Calculated properties

Calculations on orthorhombic YMn2PN (Cmcm, orthorhombic) with r2SCAN meta-GGA yield a root-mean-square Fermi velocity of 2.40 10⁵ m/s. Calculations on rhombohedral ScTiN2 (R-3m, rhombohedral) with r2SCAN meta-GGA yield a formation energy of -2.06 eV/atom. Calculations on monoclinic AlB2P3O12 (Cc, monoclinic) with r2SCAN+rVV10 yield a density of 2.17 g/cm³, an energy above competing phases of 54 meV/atom and a cohesive energy of 5.99 eV/atom. Calculations on rocksalt CsH with DFT (PBEsol) yield a change of the gap with temperature near 300 K at a fixed lattice of -0.033 meV/K, an electronic permittivity in PBEsol of 3.5, a static permittivity in PBEsol of 10.7 and a mean energy of the polar phonons in PBEsol of 84 meV. With r2SCAN meta-GGA, we obtain for triclinic Ti2O3(OH)2·2H2O (P-1, triclinic) a formation energy of -1.91 eV/atom. Calculations on tetragonal ScTaC2 (I4_1/amd, tetragonal) with r2SCAN meta-GGA yield a density of 8.94 g/cm³, an energy above competing phases of 19 meV/atom, a cohesive energy of 7.61 eV/atom and a states at Fermi level of 0.12 per eV per atom. Calculations on orthorhombic Mo2B (Cmcm, orthorhombic) with DFT (PBEsol) yield a density of 9.39 g/cm³ and a states at Fermi level of 0.42 per eV per atom. In experiments on Mo2B (I4/mcm), the density is 9.31 g/cm³ (X-ray density). Calculations on cubic Ca3La2Ge3O12 (Ia-3d, cubic) with r2SCAN meta-GGA yield a volume of 14.1 Å³/atom. Calculations on triclinic Ga3AlSn4O4(BO3)4 (P-1, triclinic) with r2SCAN meta-GGA yield a magnetic moment of 0.00 μB/atom. Calculations on cubic Li2MgPb (F-43m, cubic) with r2SCAN meta-GGA yield a density of 5.03 g/cm³, a cohesive energy of 2.26 eV/atom and a states at Fermi level of 0.084 per eV per atom. With r2SCAN meta-GGA, we obtain for orthorhombic GaSbO4 (P2_12_12, orthorhombic) a formation energy of -1.78 eV/atom. With r2SCAN meta-GGA, we obtain for monoclinic AgO (P2/m, monoclinic) a largest atomic moment of 0.21 μB, a magnetisation of 0.04 T, a size of the spin polarisation at Fermi level of 6 % and a lead of parallel spins over the best other order of 9 meV per magnetic atom. Calculations on rhombohedral Mg9Se8I2 (R-3m, rhombohedral) with r2SCAN+rVV10 yield a lowest optical vibration at Γ of 20 cm⁻¹, a highest vibration at Γ, with the longitudinal shift of 331 cm⁻¹ and a least principal static permittivity of 10.76. Calculations on orthorhombic La3Ru2Ge3 (Cmcm, orthorhombic) with r2SCAN meta-GGA yield a spin polarisation of the current, negative for the minority spin of 0.0 %, a lowest plasma frequency of any direction of 1.21 eV, a highest plasma frequency of any direction of 2.44 eV, a resistivity times mean free path of 33.3 10⁻¹⁶ Ω m², a resistivity times mean free path, along the best axis of 22.2 10⁻¹⁶ Ω m² and a resistivity times mean free path, along the worst axis of 59.6 10⁻¹⁶ Ω m². Calculations on orthorhombic TeBr2F2 (Fmm2, orthorhombic) with r2SCAN meta-GGA yield a volume of 28.4 Å³/atom. With strained cells' stresses (r2SCAN+rVV10), we obtain for tetragonal LiI (P4/nmm, tetragonal) (temperature: 300, bands: hse06, carriers: holes, doping: 19) a longitudinal modulus, as AMSET was given it of 17 GPa.